DFT results

[r²SCAN] CrFe₂S₄ (No. 2): density of states within about 0.4 eV of the Fermi energy = 0.498 states/eV per atom, spin polarization ratio near the Fermi energy = -6.38 %, largest local magnetic moment (spin contribution) = 2.314 μ_B